Computed values

## V8N in P4_2/mnm, r2SCAN structure
LAK results
⟨vF⟩: 2.86 ×10⁵ m/s

## NP-LaPtSn, r2SCAN structure, axes b < a < c
r2SCAN+SOC results
⟨vF⟩: 3.50 ×10⁵ m/s

## Zr5Sb4 in P63/mcm, r2SCAN structure
DFT-PBEsol results
⟨vF⟩: 3.55 ×10⁵ m/s

## LaNiSn in Pnma, r2SCAN structure, axes b < c < a
hybrid DFT (HSE06) results
⟨vF⟩: 4.08 ×10⁵ m/s

## NbNiP in Pnma, r2SCAN structure, axes b < a < c
hybrid DFT (HSE06) results
⟨vF⟩: 5.38 ×10⁵ m/s

## NiBe in Pm-3m, r2SCAN structure
LAK results
remark: the lattice has imaginary phonons at 295 K in one or more functionals
⟨vF⟩: 6.92 ×10⁵ m/s

## Zr5Sb3As in P63/mcm, r2SCAN structure
DFT-PBEsol results
⟨vF⟩: 3.62 ×10⁵ m/s

## Zr5ZnSn3 in P6_3/mcm, r2SCAN structure
DFT (r2SCAN) results
⟨vF⟩: 3.36 ×10⁵ m/s